Computed values

Within PBEsol, CrFe₂Cu (I4/mmm) (remark: doubtful) is found to have a softest optical mode frequency at q = 0 (negative if unstable) of 170.7 cm-1.
Within PET-MAD-S 1.6 (machine-learned potential), Ag3AsSe4 (P-43m) is found to have a softest optical mode frequency at q = 0 (negative if unstable) of 21.39 cm-1.
α-niobium dioxide (I4₁/a) (under an applied pressure of 6 GPa) was studied in PET-MAD-S 1.6 (machine-learned potential), where its softest optical mode frequency at q = 0 (negative if unstable) equals 51.76 cm-1.
InAu₃O₆ (P-1) was studied in MACE-MPA-0+D3(BJ) (machine-learned potential), where its softest optical mode frequency at q = 0 (negative if unstable) equals 79.13 cm-1.
Within rVV10, C₅H₆O₂ (P2₁/c) (under an applied pressure of 1.5 GPa) (remark: doubtful: the cell isn't fully relaxed) is found to have a softest optical mode frequency at q = 0 (negative if unstable) of 46.79 cm-1.
Within r²SCAN, Au₂Sb₃ (P6₃/mmc) is found to have a softest optical mode frequency at q = 0 (negative if unstable) of 19.08 cm-1.
C₂₆H₂₆S₂ (P-1) (under an applied pressure of 3 GPa) was studied in r2SCAN+D3(BJ), where its softest optical mode frequency at q = 0 (negative if unstable) equals 77.05 cm-1.
W₃Te₄ (P6₃/m) was studied in HSE06, where its softest optical mode frequency at q = 0 (negative if unstable) equals 52.26 cm-1.
Within EAM (force field), FeCoAl₂ (P4/mmm) is found to have a softest optical mode frequency at q = 0 (negative if unstable) of 163.1 cm-1.
LaCoAuGa2 (P4/nmm) was studied in HSE06, where its softest optical mode frequency at q = 0 (negative if unstable) equals -166.8 cm-1.
Within MACE-MPA-0 (machine-learned potential), MgMn2SSe2 (Imm2) (remark: not the ground state) is found to have a softest optical mode frequency at q = 0 (negative if unstable) of 56.45 cm-1.
AgNi₂AlTe₄ (I-42m) was studied in MACE-MPA-0 (machine-learned potential), where its softest optical mode frequency at q = 0 (negative if unstable) equals 52.79 cm-1.
Within SevenNet-0 (machine-learned potential), TiMoPt₄Ag₂ (P-4m2) is found to have a softest optical mode frequency at q = 0 (negative if unstable) of 59.79 cm-1.
Al₄BP₅ (R3m) was studied in PBEsol, where its softest optical mode frequency at q = 0 (negative if unstable) equals 70.21 cm-1.
Within PBEsol, Lu₃TiSn₂N₂ (P3m1) is found to have a softest optical mode frequency at q = 0 (negative if unstable) of 50.25 cm-1.
Within Tersoff (force field), lonsdaleite silicon is found to have a softest optical mode frequency at q = 0 (negative if unstable) of 155.7 cm-1.